{"compound": "Ru in place of one Ir atom 4.6 Å below the stepped Ir(211) surface", "method": "BEEF-vdW on rescaled rev-vdW-DF2 geometries", "remark": "the same calculation in rev-vdW-DF2 missed its lab check on pure metals", "substitution energy E_sub (Ru on the Ir site, elemental solid reference states) [eV]": -0.16}